Task: estimate the r2SCAN + T-matrix result for Mg on a lattice site (Mg_{C}) in diamond (carbon) (q = -2) (remark: not checked against measurements).
Answer: lowest resonance frequency of phonon scattering from scattering phase shifts, sharp and broad resonances alike 9.5 THz

Q: What does PBEsol (partly with r2SCAN force constants) + T-matrix give for vanadium at the Zn position in rhombohedral indium gallium zinc oxide (ZnInGaO4) (R3m) (modeled as ordered, charge state q = +3) (remark: not checked against measurements; the defect's scattering is probably a little low; a charged defect's resonance can depend on the cell's size; the real, disordered material conducts heat much less well)?
A: The lowest resonance frequency of phonon scattering from scattering phase shifts, sharp and broad resonances alike is 2.1 THz.